DFT results

Calculations on substitutional Ta on the In site in indium phosphide (spin-polarized, total moment 1 μB at charge state +1 and 2 μB at charge state 0) with HISS (remark: this method missed its lab check) yield a (+1/0) charge transition level above the VBM of 1.03 eV and a (+1/0) charge transition level below the CBM of 0.70 eV.
With DFT-r2SCAN, we obtain for a defect pair of F in an interstitial position and substitutional Fe on the Ga site in gallium nitride (μ_tot(q = +1) = 3 μB, μ_tot(q = 0) = 4 μB, q = +1 in a metastable atomic configuration) (remark: the same atoms are lower as another defect; the pair isn't bound at some charges; one charge would lose its carrier to a band; this method missed its lab check) a (+1/0) charge transition level above the VBM of -0.06 eV and a (+1/0) charge transition level below the CBM of 2.43 eV.
With DD-r2SCAN, we obtain for a defect pair of H in an interstitial position and a C vacancy in 4H-silicon carbide (at the h site of C, total magnetic moment 0 μ_B for q = +3 and 1 μ_B for q = +2, metastable configuration for q = +3) (remark: one charge is never the lowest (negative U)) a (+3/+2) charge transition level above the VBM of 0.93 eV and a (+3/+2) charge transition level below the CBM of 2.57 eV.
With r2SCAN with HSE06 band edges + a polaron self-interaction correction, we obtain for substitutional K on the Mg site in magnesium aluminate spinel (Fd-3m) (remark: the host's gap may be too narrow; this method missed its lab check) a (0/-1) charge transition level above the VBM of 2.45 eV and a (0/-1) charge transition level below the CBM of 4.73 eV.